- BiNiSbO6 (P42nm): r2SCAN+U absolute value of eQV_zz/h at the nickel nucleus 5.02 MHz, Ni NQR frequency ν_NQR (highest line) 2.53 MHz, EFG Vzz (Sb) -5.95 ×10²¹ V/m², asymmetry parameter of the electric field gradient at Sb 0.26, absolute value of eQV_zz/h at the antimony nucleus 78.1 MHz, Sb NQR frequency ν_NQR (highest line) 23.1 MHz
- intermetallic HfCu2Zn (#194): DFT-r2SCAN rigidity modulus 62.1 GPa, elastic modulus 163 GPa, Poisson ratio (ν) 0.31, density 10.4 g/cm3, bulk modulus (K) 143 GPa, A^U 0.16
- intermetallic ScPdPt6 (#123): DFT-r2SCAN E_f -0.58 eV/atom
- HfZr5 (P-62m): DFT-r2SCAN imaginary part of the dielectric constant due to interband transitions at 3 eV 17, imaginary part of the dielectric constant due to interband transitions at 5 eV 8.3
- intermetallic Sr2Pd2Ag (#71): DFT-r2SCAN bare Drude plasma energy 4.26 eV, lowest unscreened intraband plasma energy over electric-field directions 3.69 eV, position of the lowest plasmon resonance 6.46 eV, quasi-static Q_LSPR (−ε1/ε2) at 633 nm 0.10, solar absorptance αs (opaque) 48 %, VLT (10 nm film) 40 %
- Nb4VMn5 (P4/mmm): DFT-r2SCAN EFG Vzz (V) 0.10 ×10²¹ V/m², asymmetry parameter of the electric field gradient at V 0.00, absolute value of eQV_zz/h at the vanadium nucleus 0.132 MHz, V NQR frequency ν_NQR (highest line) 0.028 MHz
- Sr4MnRuO8 (strontium manganese ruthenium oxide) (#65): r2SCAN+U B/G 2.43, longitudinal speed of sound 5.99 km s⁻¹, transverse acoustic velocity 3.09 km s⁻¹, Debye sound velocity vD 3.46 km s⁻¹, θ_Debye 430 K, minimum lattice thermal conductivity 1.2 W/mK
- ordered Hg0.5Cd0.5Se (#115): r2SCAN+rVV10 energy above the ground-state hull 17 meV per atom, cohesive energy of the solid 2.34 eV/atom, density 6.81 g/cm3, formation energy with SOC -0.478 eV/atom
- Ba4Bi3SbO12 (C2/m): DFT-r2SCAN n-type DOS effective mass 0.50 m₀, conduction band effective density of states Nc at room temperature 8.8e+18 cm^-3, spacing of the two lowest CBs 2.46 eV, hole effective mass 0.76 m₀, hole DOS effective mass 3.3 m₀, valence band effective density of states Nv at room temperature 1.5e+20 cm^-3
- LaRhAuGe2 (lanthanum rhodium gold germanide) (#129): DFT-r2SCAN rigidity modulus 40.1 GPa, elastic modulus 108 GPa, Poisson ratio (ν) 0.35, density 9.80 g/cm3, bulk modulus (K) 121 GPa, A^U 1.0
- intermetallic LuPtAl (#62): DFT-r2SCAN single-crystal elastic constant C44 74.7 GPa, single-crystal elastic constant C55 21.1 GPa, single-crystal elastic constant C66 46.4 GPa
- CsTiO(AsO4) (Pna21): DFT-r2SCAN average atomic basin volume of cesium from Bader analysis 33.5 Å³, average atomic basin volume of titanium from Bader analysis 7.1 Å³, average atomic basin volume of arsenic from Bader analysis 7.7 Å³, average atomic basin volume of oxygen from Bader analysis 15.2 Å³
- C14H20N6O8S2Zn (#2): r2SCAN+rVV10 energy separation between the two highest valence bands 0.08 eV
- Ac2 N7 P3 (#15): DFT-r2SCAN effective mass mn* for electrons 13° away from [101] 0.72 m₀, effective mass of electrons along the crystallographic b axis 1.2 m₀, effective mass mn* for electrons 14° away from [10−1] 1.3 m₀
- Cl2 Cs1 F1 Li2 (#63): r2SCAN+rVV10 average electron effective mass 0.49 m₀
- intermetallic Sr3Ir2Ga3 (#63): DFT-r2SCAN bare Drude plasma energy 2.70 eV, lowest unscreened intraband plasma energy over electric-field directions 1.49 eV, position of the lowest plasmon resonance 12.08 eV, quasi-static Q_LSPR (−ε1/ε2) at 633 nm 0.02, solar absorptance αs (opaque) 44 %, VLT (10 nm film) 31 %